First-principles data

Q: What does one-shot HSE06 on r²SCAN+rVV10 orbitals and geometries give for an unsupported (-101) nanosheet comprising 10 cationic layers of m-HfO2 (P21/c) (bare) (remark: not checked against measurements)?
A: The surface energy (mean of both faces) is 1.47 J/m2 and the energy relative to the bulk monoclinic (P21/c) phase is 318.6 meV per cation.

Task: estimate the r²SCAN+rVV10 result for a vacuum-separated Hf0.5Zr0.5O2 (100) slab containing 6 cation planes and constructed from the non-centrosymmetric orthorhombic structure (space group Pca2_1) (polar axis c, Hf and Zr in alternate planes, with 2 × (O replaced by NH) on each face per 26 Å² cell) (remark: not checked against measurements).
Answer: surface energy (mean of both faces, relative to the crystal and free NH3 and H2O at 0 K) 3.24 J/m2, energy relative to the bulk monoclinic (P21/c) phase and free NH3 and H2O at 0 K 897.2 meV per cation, energy of the crystal that it was cut from relative to the bulk monoclinic (P21/c) phase 38.7 meV per cation and energy change from the bare film (per O replaced by NH, taking up NH3 and giving off H2O, negative if favorable) 1.084 eV